DFT results

zinc-blende GaAs (F-43m), N on As's site next to Sn on Ga's site, in its lowest form at each charge by DD-r2SCAN → relaxation volume ΔV_rel of the -1 charge state, Fermi energy at the valence band edge -9.6 Å³, ΔV_rel (q = -1, EF = EC) -27.8 Å³, linear strain dependence of the formation energy under in-plane biaxial tension on (001), defect charge -1, Fermi level pinned at the valence band edge 51 meV/%, strain derivative of the defect formation energy for uniaxial stress along [110] (tensile strain positive), charge state -1, EF at the VBM, minimum over defect orientations -32 meV/%, max. dE_f/dε over orientations (uniaxial stress ∥ [110], tensile ε > 0, q = -1, EF = E_VBM) 82 meV/%
zincblende zinc monosulfide, Ru in an interstitial position (Ruᵢ), in the lowest-lying minimum on its diffusion path by r2SCAN (remark: not checked against measurements) → Ω_rel at q = 0 13.0 Å³
4H-carborundum, complex formed by a F substitutional on C and a vanadium substitutional on Si, energetically preferred configuration in each charge state by DD-r2SCAN (remark: not checked against measurements) → Ω_rel at q = 0 9.3 Å³, biaxial strain coefficient of the formation energy, (001) plane, tensile strain positive, charge state q = 0 -73 meV/%, lowest slope of formation energy vs. tensile strain among defect orientations, uniaxial stress along [100], charge 0 -74 meV/%, dE_f/dε for uniaxial stress ∥ [100] (ε > 0 in tension, q = 0, max. over orientations) 61 meV/%
cubic calcium difluoride, Co in an interstitial position (Coᵢ), in the lowest-lying minimum on its diffusion path by r2SCAN (remark: not checked against measurements) → relaxation volume ΔV_rel of the +1 charge state, Fermi energy at the valence band edge 9.6 Å³, ΔV_rel (q = +1, EF = EC) 20.4 Å³
cubic magnesium monoxide (Fm3̄m, no. 225), Li–N complex (LiMg–NO), energetically preferred configuration in each charge state by DD-r2SCAN (remark: not checked against measurements) → relaxation volume ΔV_rel of the -1 charge state, Fermi energy at the valence band edge 3.4 Å³, ΔV_rel (q = -1, EF = EC) -7.0 Å³
diamond cubic elemental silicon (Fd3̄m, no. 227), Sn–Zn complex (SnSi–ZnSi), energetically preferred configuration in each charge state by HSE06 (remark: the spin is unsure) → Ω_rel at q = 0 13.0 Å³, biaxial strain coefficient of the formation energy, (001) plane, tensile strain positive, charge state q = 0 -100 meV/%, lowest slope of formation energy vs. tensile strain among defect orientations, uniaxial stress along [110], charge 0 -104 meV/%, dE_f/dε for uniaxial stress ∥ [110] (ε > 0 in tension, q = 0, max. over orientations) 10 meV/%
CuAu-type In₀.₅Ga₀.₅As, He in an interstitial position (Heᵢ), alloy with ordered site occupancies, in the most stable geometry found along its diffusion pathway by r2SCAN (remark: a rival form or path lies close; not checked against measurements) → Ω_rel at q = 0 4.2 Å³
alpha-quartz silicon(IV) oxide (P3₂21, no. 154), Hf–Cu complex (Hf_Si–Cuᵢ), energetically preferred configuration in each charge state by r2SCAN (remark: not checked against measurements) → relaxation volume ΔV_rel of the +2 charge state, Fermi energy at the valence band edge 16.2 Å³, ΔV_rel (q = +2, EF = EC) 46.0 Å³
β-trisilicon tetranitride, Hf–vacancy complex (HfSi–VN), energetically preferred configuration in each charge state by DD-r2SCAN (remark: not checked against measurements) → relaxation volume ΔV_rel of the -1 charge state, Fermi energy at the valence band edge 8.7 Å³, ΔV_rel (q = -1, EF = EC) 6.4 Å³, linear strain dependence of the formation energy under in-plane biaxial tension on (001), defect charge -1, Fermi level pinned at the valence band edge -241 meV/%, strain derivative of the defect formation energy for uniaxial stress along [100] (tensile strain positive), charge state -1, EF at the VBM, minimum over defect orientations -130 meV/%, max. dE_f/dε over orientations (uniaxial stress ∥ [100], tensile ε > 0, q = -1, EF = E_VBM) -36 meV/%
HfO2 (Pca21), N on O's site next to Sr on Hf's site, in its lowest form at each charge by HSE06 (remark: not checked against measurements) → Ω_rel at q = 0 16.3 Å³
wurtzite aluminium nitride, Ga–S complex (GaAl–SN), energetically preferred configuration in each charge state by DD-r2SCAN (remark: not checked against measurements) → relaxation volume ΔV_rel of the -1 charge state, Fermi energy at the valence band edge 19.7 Å³, ΔV_rel (q = -1, EF = EC) 12.6 Å³, linear strain dependence of the formation energy under in-plane biaxial tension on (001), defect charge -1, Fermi level pinned at the valence band edge -435 meV/%, strain derivative of the defect formation energy for uniaxial stress along [100] (tensile strain positive), charge state -1, EF at the VBM, minimum over defect orientations -155 meV/%, max. dE_f/dε over orientations (uniaxial stress ∥ [100], tensile ε > 0, q = -1, EF = E_VBM) -154 meV/%
hexagonal titanium diboride (P6/mmm, no. 191), N in an interstitial position (Nᵢ), preferred site, N with 2 neighboring B, host B displaced from regular lattice positions by r2SCAN (remark: rough, from a coarse k-mesh) → defect relaxation volume 11.8 Å³
wurtzite gallium mononitride (P6₃mc, no. 186), Li–Li complex (Li_Ga–Liᵢ), energetically preferred configuration in each charge state by DD-r2SCAN (remark: not checked against measurements) → Ω_rel at q = 0 5.7 Å³, biaxial strain coefficient of the formation energy, (001) plane, tensile strain positive, charge state q = 0 -158 meV/%, lowest slope of formation energy vs. tensile strain among defect orientations, uniaxial stress along [100], charge 0 -61 meV/%, dE_f/dε for uniaxial stress ∥ [100] (ε > 0 in tension, q = 0, max. over orientations) -37 meV/%
rhombohedral lanthanum aluminium oxide (R3̄c, no. 167), Hf–Sr complex (HfAl–SrLa), energetically preferred configuration in each charge state by DD-r2SCAN (remark: rough, as the host's stress is far from linear; not checked against measurements) → relaxation volume ΔV_rel of the +2 charge state, Fermi energy at the valence band edge 17.8 Å³, ΔV_rel (q = +2, EF = EC) 15.1 Å³
cubic cobalt metal (Fm3̄m, no. 225), Heᵢ diffusion, FM order, highest TS for 3D diffusion, CN(He–Co) = 6 by RPBE (remark: rough, from a coarse k-mesh) → defect relaxation volume 7.8 Å³
m-zirconium(IV) oxide, Ga–Ga complex (GaZr–GaZr), energetically preferred configuration in each charge state by HSE06 (remark: not checked against measurements) → relaxation volume ΔV_rel of the -2 charge state, Fermi energy at the valence band edge -2.3 Å³, ΔV_rel (q = -2, EF = EC) -1.2 Å³, linear strain dependence of the formation energy under in-plane biaxial tension on (001), defect charge -2, Fermi level pinned at the valence band edge 115 meV/%, formation energy strain slope, uniaxial tension ∥ [100], q = -2, EF − E_VBM = 0 -38 meV/%
Ag (Fm-3m), Sn on Ag's site next to a vacancy of Ag, in the lowest form on its migration path by PBEsol (remark: a rival form or path lies close; this method missed its lab check) → defect relaxation volume -0.3 Å³
θ-aluminum(III) oxide (C2/m, no. 12), F–Ga complex (FO–GaAl), energetically preferred configuration in each charge state by r2SCAN (remark: not checked against measurements) → relaxation volume ΔV_rel of the -1 charge state, Fermi energy at the valence band edge 7.3 Å³, ΔV_rel (q = -1, EF = EC) 0.1 Å³, linear strain dependence of the formation energy under in-plane biaxial tension on (001), defect charge -1, Fermi level pinned at the valence band edge -137 meV/%, formation energy strain slope, uniaxial tension ∥ [100], q = -1, EF − E_VBM = 0 -37 meV/%
rutile germanium(IV) oxide, Al–Ga complex (AlGe–GaGe), energetically preferred configuration in each charge state by DD-r2SCAN (remark: not checked against measurements) → relaxation volume ΔV_rel of the -1 charge state, Fermi energy at the valence band edge 3.4 Å³, ΔV_rel (q = -1, EF = EC) -4.9 Å³
TaC (Fm-3m), Ar trapped at a vacancy of C, Ar next to 6 Ta and 12 C by r2SCAN (remark: rough, from a coarse k-mesh) → defect relaxation volume 14.6 Å³
trigonal Ni₂Al₃ (P3̄m1, no. 164), F at a vacancy of Ni near Ni on Al's site, replacing one 1a Al atom by r2SCAN → relaxation volume in a 180-site supercell 1.4 Å³, distance from the point-defect atom to the closest aluminum atom 1.77 Å, Bader charge on the F point-defect atom -1.04 e
wurtzite zinc monoxide, In–N complex (InZn–NO), energetically preferred configuration in each charge state by HSEsol (remark: not checked against measurements) → Ω_rel at q = 0 7.4 Å³, biaxial strain coefficient of the formation energy, (001) plane, tensile strain positive, charge state q = 0 -82 meV/%, dE_f/dε (uniaxial stress ∥ [100], tensile ε > 0, q = 0) -22 meV/%
sinoite (disilicon dinitride oxide), Ag in an interstitial position (Agᵢ), in the lowest-lying minimum on its diffusion path by r2SCAN (remark: not checked against measurements) → relaxation volume ΔV_rel of the +1 charge state, Fermi energy at the valence band edge 1.4 Å³, ΔV_rel (q = +1, EF = EC) 12.0 Å³
tetragonal titanium trialuminide (I4/mmm, no. 139), Ar bound to the Ti vacancy, nearest neighbors of Ar: 12 Al by r2SCAN (remark: rough, from a coarse k-mesh) → defect relaxation volume 16.3 Å³
cubic cadmium(II) telluride, vacancy–vacancy complex (VTe–VTe), energetically preferred configuration in each charge state by HSE06 (remark: not checked against measurements) → relaxation volume ΔV_rel of the +2 charge state, Fermi energy at the valence band edge 27.1 Å³, ΔV_rel (q = +2, EF = EC) 54.6 Å³, min. slope of formation energy vs. (001) biaxial tensile strain across orientational variants of the defect, q = +2, EF = VBM -51 meV/%, largest (most positive) strain derivative of the formation energy among defect orientations, (001) biaxial tension, charge state +2, Fermi level at the valence band maximum -45 meV/%, strain derivative of the defect formation energy for uniaxial stress along [110] (tensile strain positive), charge state +2, EF at the VBM, minimum over defect orientations -38 meV/%, max. dE_f/dε over orientations (uniaxial stress ∥ [110], tensile ε > 0, q = +2, EF = E_VBM) -12 meV/%
tetragonal TiAlN₂ (I4₁/amd, no. 141), Cl bound to the N vacancy, Cl with 3 Al + 3 Ti + 2 N neighbours by r2SCAN (remark: rough, from a coarse k-mesh) → defect relaxation volume 12.2 Å³
hexagonal La2O3 (P-3m1), Sr on La's site next to Zr on La's site, in its lowest form at each charge by DD-r2SCAN (remark: not checked against measurements) → Ω_rel at q = 0 -6.2 Å³, biaxial strain coefficient of the formation energy, (001) plane, tensile strain positive, charge state q = 0 105 meV/%, lowest slope of formation energy vs. tensile strain among defect orientations, uniaxial stress along [100], charge 0 -20 meV/%, dE_f/dε for uniaxial stress ∥ [100] (ε > 0 in tension, q = 0, max. over orientations) 41 meV/%
tetragonal hafnium(IV) silicate (I4₁/amd, no. 141), Ru in an interstitial position (Ruᵢ), in the lowest-lying minimum on its diffusion path by HSE06 (remark: not checked against measurements) → relaxation volume ΔV_rel of the +1 charge state, Fermi energy at the valence band edge 9.1 Å³, ΔV_rel (q = +1, EF = EC) 13.1 Å³
zincblende indium monophosphide, Ga in an interstitial position (Gaᵢ), in the lowest-lying minimum on its diffusion path by r2SCAN (remark: this method missed its lab check) → relaxation volume ΔV_rel of the +3 charge state, Fermi energy at the valence band edge 26.0 Å³, ΔV_rel (q = +3, EF = EC) 67.1 Å³
C (Fd-3m), Mo on C's site, in its lowest form at each charge by HSE06 → relaxation volume ΔV_rel of the -1 charge state, Fermi energy at the valence band edge 14.2 Å³, ΔV_rel (q = -1, EF = EC) 13.4 Å³, min. slope of formation energy vs. (001) biaxial tensile strain across orientational variants of the defect, q = -1, EF = VBM -765 meV/%, largest (most positive) strain derivative of the formation energy among defect orientations, (001) biaxial tension, charge state -1, Fermi level at the valence band maximum -677 meV/%, strain derivative of the defect formation energy for uniaxial stress along [110] (tensile strain positive), charge state -1, EF at the VBM, minimum over defect orientations -379 meV/%, max. dE_f/dε over orientations (uniaxial stress ∥ [110], tensile ε > 0, q = -1, EF = E_VBM) -335 meV/%
bixbyite diindium trioxide, Mg–Zr complex (MgIn–ZrIn), energetically preferred configuration in each charge state by HSE06 (remark: not checked against measurements) → relaxation volume ΔV_rel of the +1 charge state, Fermi energy at the valence band edge -4.0 Å³, ΔV_rel (q = +1, EF = EC) 2.0 Å³
cassiterite (tin(IV) oxide), F–Zn complex (FO–ZnSn), energetically preferred configuration in each charge state by HSEsol (remark: not checked against measurements) → relaxation volume ΔV_rel of the -1 charge state, Fermi energy at the valence band edge 1.4 Å³, ΔV_rel (q = -1, EF = EC) -7.1 Å³, linear strain dependence of the formation energy under in-plane biaxial tension on (001), defect charge -1, Fermi level pinned at the valence band edge -40 meV/%, formation energy strain slope, uniaxial tension ∥ [100], q = -1, EF − E_VBM = 0 -8 meV/%